Computed values

OrbMol (a learned potential, on PBE0 structures) predicts that the reaction of F$_3$Si–OSiF$_3$ with HF and CH$_3$OH has an activation energy barrier of -0.084 eV and a ΔE$_r$ of -0.178 eV.

OrbMol (a learned potential, on PBE0 structures) predicts that the 2HF + HF$_2$Si-OSiF$_3$ reaction has an activation energy barrier of 0.296 eV and a ΔE$_r$ of -0.200 eV.

MP2 (Psi4) predicts that (H$_3$C)$_2$(H$_3$SiO)Si-OCH$_2$F splitting off CH$_2$O has an activation energy barrier of 1.568 eV and a ΔE$_r$ of 0.001 eV.

OrbMol (a learned potential, on PBE0 structures) predicts that the reaction of H$_2$FSi–OH with HF and CH$_3$OH has an activation energy barrier of -0.372 eV and a ΔE$_r$ of -0.387 eV.